{"formula": "PtRhLa₄Te₂", "sg": "P2/m", "xc": "r2SCAN+rVV10", "shear modulus μ [GPa]": 24.4, "elastic modulus [GPa]": 65.1, "Poisson's ratio (μ)": 0.33, "crystallographic density D_x [g cm⁻³]": 7.59, "bulk modulus [GPa]": 64.6, "elastic anisotropy (universal index)": 0.35}